{"compound": "gaseous SiMe(SiH3)", "system": "name: methyl(silyl)silicon", "method": "G0W0@ωB97X-D3(BJ)//ωB97X-D3(BJ)", "binding energy of occupied level 1 (counted from the highest, with levels of like energy grouped) [eV]": 8.4, "binding energy of occupied level 2 (counted from the highest, with levels of like energy grouped) [eV]": 10.5, "binding energy of occupied level 3 (counted from the highest, with levels of like energy grouped) [eV]": 12.4, "binding energy of occupied level 4 (counted from the highest, with levels of like energy grouped) [eV]": 14.5, "binding energy of occupied level 5 (counted from the highest, with levels of like energy grouped) [eV]": 15.2, "binding energy of occupied level 6 (counted from the highest, with levels of like energy grouped) [eV]": 17.9}
{"compound": "gaseous Mo(O)EtCl", "system": "name: chloro(ethyl)oxomolybdenum", "method": "G0W0@ωB97X-D3(BJ)//ωB97X-D3(BJ)", "remark": "not checked against measurements; a ground state's spin is unsure", "binding energy of occupied level 1 (counted from the highest, with levels of like energy grouped) [eV]": 7.6, "binding energy of occupied level 2 (counted from the highest, with levels of like energy grouped) [eV]": 10.3, "binding energy of occupied level 3 (counted from the highest, with levels of like energy grouped) [eV]": 11.6, "binding energy of occupied level 4 (counted from the highest, with levels of like energy grouped) [eV]": 11.8, "binding energy of occupied level 5 (counted from the highest, with levels of like energy grouped) [eV]": 12.3, "binding energy of occupied level 6 (counted from the highest, with levels of like energy grouped) [eV]": 13.2}
{"compound": "gaseous Cu(nacnac)(CNMe)", "system": "name: (N,N'-dimethyl-2,4-pentanediiminato)(methyl isocyanide)copper", "method": "G0W0@ωB97X-D3(BJ)//ωB97X-D3(BJ)", "remark": "not checked against measurements", "binding energy of occupied level 1 (counted from the highest, with levels of like energy grouped) [eV]": 6.3, "binding energy of occupied level 2 (counted from the highest, with levels of like energy grouped) [eV]": 6.8, "binding energy of occupied level 3 (counted from the highest, with levels of like energy grouped) [eV]": 7.7, "binding energy of occupied level 4 (counted from the highest, with levels of like energy grouped) [eV]": 8.1, "binding energy of occupied level 5 (counted from the highest, with levels of like energy grouped) [eV]": 8.2, "binding energy of occupied level 6 (counted from the highest, with levels of like energy grouped) [eV]": 8.5}
{"compound": "gaseous Ta(NtBu)H", "system": "name: (tert-butylimido)hydridotantalum", "method": "G0W0@ωB97X-D3(BJ)//ωB97X-D3(BJ)", "remark": "not checked against measurements; a ground state's spin is unsure; spin-contaminated; lacks the spin-orbit correction", "binding energy of occupied level 1 (counted from the highest, with levels of like energy grouped) [eV]": 6.8, "binding energy of occupied level 2 (counted from the highest, with levels of like energy grouped) [eV]": 9.6, "binding energy of occupied level 3 (counted from the highest, with levels of like energy grouped) [eV]": 11.1, "binding energy of occupied level 4 (counted from the highest, with levels of like energy grouped) [eV]": 12.2, "binding energy of occupied level 5 (counted from the highest, with levels of like energy grouped) [eV]": 12.5, "binding energy of occupied level 6 (counted from the highest, with levels of like energy grouped) [eV]": 13.1}
{"compound": "gaseous SiH2(NCMe)", "system": "name: (acetonitrile)dihydridosilicon", "method": "G0W0@ωB97X-D3(BJ)//ωB97X-D3(BJ)", "binding energy of occupied level 1 (counted from the highest, with levels of like energy grouped) [eV]": 7.4, "binding energy of occupied level 2 (counted from the highest, with levels of like energy grouped) [eV]": 10.5, "binding energy of occupied level 3 (counted from the highest, with levels of like energy grouped) [eV]": 13.5, "binding energy of occupied level 4 (counted from the highest, with levels of like energy grouped) [eV]": 14.1, "binding energy of occupied level 5 (counted from the highest, with levels of like energy grouped) [eV]": 17.2, "binding energy of occupied level 6 (counted from the highest, with levels of like energy grouped) [eV]": 17.7}
{"compound": "gaseous SF6", "system": "name: sulfur hexafluoride", "method": "G0W0@ωB97X-D3(BJ)//ωB97X-D3(BJ)", "binding energy of occupied level 1 (counted from the highest, with levels of like energy grouped) [eV]": 15.9, "binding energy of occupied level 2 (counted from the highest, with levels of like energy grouped) [eV]": 17.1, "binding energy of occupied level 3 (counted from the highest, with levels of like energy grouped) [eV]": 18.4, "binding energy of occupied level 4 (counted from the highest, with levels of like energy grouped) [eV]": 19.8}
{"compound": "gaseous HfCpMe", "system": "name: (cyclopentadienyl)(methyl)hafnium", "method": "G0W0@ωB97X-D3(BJ)//ωB97X-D3(BJ)", "remark": "not checked against measurements; spin-contaminated", "binding energy of occupied level 1 (counted from the highest, with levels of like energy grouped) [eV]": 6.2, "binding energy of occupied level 2 (counted from the highest, with levels of like energy grouped) [eV]": 9.3, "binding energy of occupied level 3 (counted from the highest, with levels of like energy grouped) [eV]": 13.0, "binding energy of occupied level 4 (counted from the highest, with levels of like energy grouped) [eV]": 13.4, "binding energy of occupied level 5 (counted from the highest, with levels of like energy grouped) [eV]": 13.7, "binding energy of occupied level 6 (counted from the highest, with levels of like energy grouped) [eV]": 14.0}
{"compound": "gaseous HfF4(NCMe)", "system": "name: (acetonitrile)tetrafluorohafnium", "method": "G0W0@ωB97X-D3(BJ)//ωB97X-D3(BJ)", "remark": "not checked against measurements", "binding energy of occupied level 1 (counted from the highest, with levels of like energy grouped) [eV]": 13.8, "binding energy of occupied level 2 (counted from the highest, with levels of like energy grouped) [eV]": 14.1, "binding energy of occupied level 3 (counted from the highest, with levels of like energy grouped) [eV]": 14.2, "binding energy of occupied level 4 (counted from the highest, with levels of like energy grouped) [eV]": 14.3, "binding energy of occupied level 5 (counted from the highest, with levels of like energy grouped) [eV]": 14.7, "binding energy of occupied level 6 (counted from the highest, with levels of like energy grouped) [eV]": 15.1}
{"compound": "gaseous SO3", "system": "name: sulfur trioxide", "method": "G0W0@ωB97X-D3(BJ)//ωB97X-D3(BJ)", "binding energy of occupied level 1 (counted from the highest, with levels of like energy grouped) [eV]": 13.0, "binding energy of occupied level 2 (counted from the highest, with levels of like energy grouped) [eV]": 14.4, "binding energy of occupied level 3 (counted from the highest, with levels of like energy grouped) [eV]": 15.3, "binding energy of occupied level 4 (counted from the highest, with levels of like energy grouped) [eV]": 18.2, "binding energy of occupied level 5 (counted from the highest, with levels of like energy grouped) [eV]": 18.8}
{"compound": "gaseous InH2(PH3)", "system": "name: dihydrido(phosphine)indium", "method": "G0W0@ωB97X-D3(BJ)//ωB97X-D3(BJ)", "remark": "not checked against measurements", "binding energy of occupied level 1 (counted from the highest, with levels of like energy grouped) [eV]": 6.7, "binding energy of occupied level 2 (counted from the highest, with levels of like energy grouped) [eV]": 9.7, "binding energy of occupied level 3 (counted from the highest, with levels of like energy grouped) [eV]": 10.2, "binding energy of occupied level 4 (counted from the highest, with levels of like energy grouped) [eV]": 10.7, "binding energy of occupied level 5 (counted from the highest, with levels of like energy grouped) [eV]": 11.0, "binding energy of occupied level 6 (counted from the highest, with levels of like energy grouped) [eV]": 13.7}
{"compound": "gaseous Hf(OiPr)2", "system": "name: diisopropoxohafnium", "method": "G0W0@ωB97X-D3(BJ)//ωB97X-D3(BJ)", "remark": "not checked against measurements", "binding energy of occupied level 1 (counted from the highest, with levels of like energy grouped) [eV]": 6.4, "binding energy of occupied level 2 (counted from the highest, with levels of like energy grouped) [eV]": 10.5, "binding energy of occupied level 3 (counted from the highest, with levels of like energy grouped) [eV]": 10.9, "binding energy of occupied level 4 (counted from the highest, with levels of like energy grouped) [eV]": 13.0, "binding energy of occupied level 5 (counted from the highest, with levels of like energy grouped) [eV]": 13.0, "binding energy of occupied level 6 (counted from the highest, with levels of like energy grouped) [eV]": 13.5}
{"compound": "gaseous VCp2", "system": "name: bis(cyclopentadienyl)vanadium", "method": "G0W0@ωB97X-D3(BJ)//ωB97X-D3(BJ)", "remark": "not checked against measurements", "binding energy of occupied level 1 (counted from the highest, with levels of like energy grouped) [eV]": 6.7, "binding energy of occupied level 2 (counted from the highest, with levels of like energy grouped) [eV]": 7.1, "binding energy of occupied level 3 (counted from the highest, with levels of like energy grouped) [eV]": 8.6, "binding energy of occupied level 4 (counted from the highest, with levels of like energy grouped) [eV]": 8.8, "binding energy of occupied level 5 (counted from the highest, with levels of like energy grouped) [eV]": 8.9, "binding energy of occupied level 6 (counted from the highest, with levels of like energy grouped) [eV]": 9.2}
{"compound": "gaseous Zn(SiH3)2", "system": "name: bis(silyl)zinc", "method": "G0W0@ωB97X-D3(BJ)//ωB97X-D3(BJ)", "binding energy of occupied level 1 (counted from the highest, with levels of like energy grouped) [eV]": 8.9}
{"compound": "gaseous HCOOMe", "system": "name: methyl formate", "method": "G0W0@ωB97X-D3(BJ)//ωB97X-D3(BJ)", "binding energy of occupied level 1 (counted from the highest, with levels of like energy grouped) [eV]": 11.3, "binding energy of occupied level 2 (counted from the highest, with levels of like energy grouped) [eV]": 11.8, "binding energy of occupied level 3 (counted from the highest, with levels of like energy grouped) [eV]": 13.5, "binding energy of occupied level 4 (counted from the highest, with levels of like energy grouped) [eV]": 14.5, "binding energy of occupied level 5 (counted from the highest, with levels of like energy grouped) [eV]": 15.3, "binding energy of occupied level 6 (counted from the highest, with levels of like energy grouped) [eV]": 16.7}
{"compound": "gaseous AlMePh", "system": "name: methyl(phenyl)aluminium", "method": "G0W0@ωB97X-D3(BJ)//ωB97X-D3(BJ)", "remark": "not checked against measurements", "binding energy of occupied level 1 (counted from the highest, with levels of like energy grouped) [eV]": 7.4, "binding energy of occupied level 2 (counted from the highest, with levels of like energy grouped) [eV]": 9.2, "binding energy of occupied level 3 (counted from the highest, with levels of like energy grouped) [eV]": 9.8, "binding energy of occupied level 4 (counted from the highest, with levels of like energy grouped) [eV]": 10.2, "binding energy of occupied level 5 (counted from the highest, with levels of like energy grouped) [eV]": 12.0, "binding energy of occupied level 6 (counted from the highest, with levels of like energy grouped) [eV]": 12.1}
{"compound": "gaseous GeMeI3", "system": "name: triiodo(methyl)germane", "method": "G0W0@ωB97X-D3(BJ)//ωB97X-D3(BJ)", "binding energy of occupied level 1 (counted from the highest, with levels of like energy grouped) [eV]": 9.6, "binding energy of occupied level 2 (counted from the highest, with levels of like energy grouped) [eV]": 9.8, "binding energy of occupied level 3 (counted from the highest, with levels of like energy grouped) [eV]": 10.0, "binding energy of occupied level 4 (counted from the highest, with levels of like energy grouped) [eV]": 10.3, "binding energy of occupied level 5 (counted from the highest, with levels of like energy grouped) [eV]": 11.9, "binding energy of occupied level 6 (counted from the highest, with levels of like energy grouped) [eV]": 12.3}
{"compound": "gaseous BMe(OtBu)", "system": "name: (tert-butoxo)(methyl)boron", "method": "G0W0@ωB97X-D3(BJ)//ωB97X-D3(BJ)", "remark": "not checked against measurements", "binding energy of occupied level 1 (counted from the highest, with levels of like energy grouped) [eV]": 7.2, "binding energy of occupied level 2 (counted from the highest, with levels of like energy grouped) [eV]": 11.3, "binding energy of occupied level 3 (counted from the highest, with levels of like energy grouped) [eV]": 11.8, "binding energy of occupied level 4 (counted from the highest, with levels of like energy grouped) [eV]": 12.4, "binding energy of occupied level 5 (counted from the highest, with levels of like energy grouped) [eV]": 12.7, "binding energy of occupied level 6 (counted from the highest, with levels of like energy grouped) [eV]": 13.0}
{"compound": "gaseous LaPhCl2", "system": "name: dichloro(phenyl)lanthanum", "method": "G0W0@ωB97X-D3(BJ)//ωB97X-D3(BJ)", "remark": "not checked against measurements", "binding energy of occupied level 1 (counted from the highest, with levels of like energy grouped) [eV]": 9.1, "binding energy of occupied level 2 (counted from the highest, with levels of like energy grouped) [eV]": 9.4, "binding energy of occupied level 3 (counted from the highest, with levels of like energy grouped) [eV]": 9.6, "binding energy of occupied level 4 (counted from the highest, with levels of like energy grouped) [eV]": 11.0, "binding energy of occupied level 5 (counted from the highest, with levels of like energy grouped) [eV]": 11.2, "binding energy of occupied level 6 (counted from the highest, with levels of like energy grouped) [eV]": 11.4}
{"compound": "gaseous Mo(NtBu)(NH2)", "system": "name: amido(tert-butylimido)molybdenum", "method": "G0W0@ωB97X-D3(BJ)//ωB97X-D3(BJ)", "remark": "not checked against measurements", "binding energy of occupied level 1 (counted from the highest, with levels of like energy grouped) [eV]": 7.5, "binding energy of occupied level 2 (counted from the highest, with levels of like energy grouped) [eV]": 7.7, "binding energy of occupied level 3 (counted from the highest, with levels of like energy grouped) [eV]": 8.1, "binding energy of occupied level 4 (counted from the highest, with levels of like energy grouped) [eV]": 9.0, "binding energy of occupied level 5 (counted from the highest, with levels of like energy grouped) [eV]": 9.4, "binding energy of occupied level 6 (counted from the highest, with levels of like energy grouped) [eV]": 9.4}
{"compound": "gaseous SnCl4(PH3)", "system": "name: tetrachloro(phosphine)tin", "method": "G0W0@ωB97X-D3(BJ)//ωB97X-D3(BJ)", "binding energy of occupied level 1 (counted from the highest, with levels of like energy grouped) [eV]": 10.9}
{"compound": "gaseous CoMe", "system": "name: methylcobalt", "method": "G0W0@ωB97X-D3(BJ)//ωB97X-D3(BJ)", "remark": "not checked against measurements", "binding energy of occupied level 1 (counted from the highest, with levels of like energy grouped) [eV]": 7.1, "binding energy of occupied level 2 (counted from the highest, with levels of like energy grouped) [eV]": 8.3, "binding energy of occupied level 3 (counted from the highest, with levels of like energy grouped) [eV]": 8.3, "binding energy of occupied level 4 (counted from the highest, with levels of like energy grouped) [eV]": 9.8, "binding energy of occupied level 5 (counted from the highest, with levels of like energy grouped) [eV]": 9.8, "binding energy of occupied level 6 (counted from the highest, with levels of like energy grouped) [eV]": 10.7}
{"compound": "gaseous Nb(O)H2", "system": "name: dihydridooxoniobium", "method": "G0W0@ωB97X-D3(BJ)//ωB97X-D3(BJ)", "remark": "not checked against measurements", "binding energy of occupied level 1 (counted from the highest, with levels of like energy grouped) [eV]": 8.4, "binding energy of occupied level 2 (counted from the highest, with levels of like energy grouped) [eV]": 10.9, "binding energy of occupied level 3 (counted from the highest, with levels of like energy grouped) [eV]": 11.3, "binding energy of occupied level 4 (counted from the highest, with levels of like energy grouped) [eV]": 11.4, "binding energy of occupied level 5 (counted from the highest, with levels of like energy grouped) [eV]": 12.9, "binding energy of occupied level 6 (counted from the highest, with levels of like energy grouped) [eV]": 13.0}
{"compound": "gaseous MnH(CO)2", "system": "name: dicarbonylhydridomanganese", "method": "G0W0@ωB97X-D3(BJ)//ωB97X-D3(BJ)", "remark": "not checked against measurements; a ground state's spin is unsure", "binding energy of occupied level 1 (counted from the highest, with levels of like energy grouped) [eV]": 6.8, "binding energy of occupied level 2 (counted from the highest, with levels of like energy grouped) [eV]": 8.7, "binding energy of occupied level 3 (counted from the highest, with levels of like energy grouped) [eV]": 9.4, "binding energy of occupied level 4 (counted from the highest, with levels of like energy grouped) [eV]": 9.6, "binding energy of occupied level 5 (counted from the highest, with levels of like energy grouped) [eV]": 10.8, "binding energy of occupied level 6 (counted from the highest, with levels of like energy grouped) [eV]": 11.2}
{"compound": "gaseous GeCl2(thf)", "system": "name: dichloro(tetrahydrofuran)germanium", "method": "G0W0@ωB97X-D3(BJ)//ωB97X-D3(BJ)", "binding energy of occupied level 1 (counted from the highest, with levels of like energy grouped) [eV]": 9.3, "binding energy of occupied level 2 (counted from the highest, with levels of like energy grouped) [eV]": 10.6, "binding energy of occupied level 3 (counted from the highest, with levels of like energy grouped) [eV]": 10.9, "binding energy of occupied level 4 (counted from the highest, with levels of like energy grouped) [eV]": 11.1, "binding energy of occupied level 5 (counted from the highest, with levels of like energy grouped) [eV]": 11.5, "binding energy of occupied level 6 (counted from the highest, with levels of like energy grouped) [eV]": 11.7}